Simulation summary

Task: estimate the r2SCAN result for YScNi$_2$Al [#44].
Answer: Y 4d partial density of states at the Fermi level per eV per Y atom 0.52, Sc 3d partial density of states at the Fermi level per eV per Sc atom 0.62, Ni 3d partial density of states at the Fermi level per eV per Ni atom 0.44 and Al 3p partial density of states at the Fermi level per eV per Al atom 0.62

Task: estimate the r2SCAN result for Pd$_4$Au [#71].
Answer: Pd 4d partial density of states at the Fermi level per eV per Pd atom 1.39 and Au 5d partial density of states at the Fermi level per eV per Au atom 0.32

Task: estimate the r2SCAN result for ZrMn$_3$P$_2$ [#12].
Answer: Zr 4d partial density of states at the Fermi level per eV per Zr atom 0.49, Mn 3d partial density of states at the Fermi level per eV per Mn atom 0.55 and P 3p partial density of states at the Fermi level per eV per P atom 0.10

Q: What does r²SCAN+rVV10 give for CaCuBi$_2$ [#129]?
A: The Ca 3d partial density of states at the Fermi level per eV per Ca atom is 0.26, the Cu 3d partial density of states at the Fermi level per eV per Cu atom is 0.14, the Bi 6s partial density of states at the Fermi level per eV per Bi atom is 0.019 and the Bi 6p partial density of states at the Fermi level per eV per Bi atom is 0.52.

Task: estimate the r2SCAN result for Hf2NiRhCu2Al2 [P-4m2].
Answer: Hf 5d partial density of states at the Fermi level per eV per Hf atom 0.90, Ni 3d partial density of states at the Fermi level per eV per Ni atom 0.50, Rh 4d partial density of states at the Fermi level per eV per Rh atom 0.50, Cu 3d partial density of states at the Fermi level per eV per Cu atom 0.22 and Al 3p partial density of states at the Fermi level per eV per Al atom 0.36

Q: What does r2SCAN give for La$_3$Mg$_7$Pt$_4$ [#12]?
A: The La 5d partial density of states at the Fermi level per eV per La atom is 1.18, the La 4f partial density of states at the Fermi level per eV per La atom is 0.13 and the Pt 5d partial density of states at the Fermi level per eV per Pt atom is 0.17.

Task: estimate the r2SCAN result for BiSc$_6$Se$_3$ [#11].
Answer: Bi 6s partial density of states at the Fermi level per eV per Bi atom 0.009, Bi 6p partial density of states at the Fermi level per eV per Bi atom 0.055, Sc 3d partial density of states at the Fermi level per eV per Sc atom 0.91 and Se 4p partial density of states at the Fermi level per eV per Se atom 0.054

Q: What does r2SCAN give for Sc2MgRh [P4/mmm]?
A: The Sc 3d partial density of states at the Fermi level per eV per Sc atom is 0.70 and the Rh 4d partial density of states at the Fermi level per eV per Rh atom is 0.63.

Task: estimate the r2SCAN result for Y5Ag2Ga2 [Cmce].
Answer: Y 4d partial density of states at the Fermi level per eV per Y atom 0.93, Ag 4d partial density of states at the Fermi level per eV per Ag atom 0.049, Ga 4s partial density of states at the Fermi level per eV per Ga atom 0.016 and Ga 4p partial density of states at the Fermi level per eV per Ga atom 0.36

Task: estimate the r2SCAN result for Sc$_2$Mn$_4$Cu$_3$C$_3$ [#15].
Answer: Sc 3d partial density of states at the Fermi level per eV per Sc atom 0.57, Mn 3d partial density of states at the Fermi level per eV per Mn atom 0.74, Cu 3d partial density of states at the Fermi level per eV per Cu atom 0.15 and C 2p partial density of states at the Fermi level per eV per C atom 0.10

Q: What does r2SCAN give for ZrPd$_6$Ag [#123]?
A: The Zr 4d partial density of states at the Fermi level per eV per Zr atom is 0.62, the Pd 4d partial density of states at the Fermi level per eV per Pd atom is 0.72 and the Ag 4d partial density of states at the Fermi level per eV per Ag atom is 0.13.

Q: What does r2SCAN give for La$_8$RuRh$_2$Pt [#10]?
A: The La 5d partial density of states at the Fermi level per eV per La atom is 0.94, the La 4f partial density of states at the Fermi level per eV per La atom is 0.091, the Ru 4d partial density of states at the Fermi level per eV per Ru atom is 0.16, the Rh 4d partial density of states at the Fermi level per eV per Rh atom is 0.14 and the Pt 5d partial density of states at the Fermi level per eV per Pt atom is 0.076.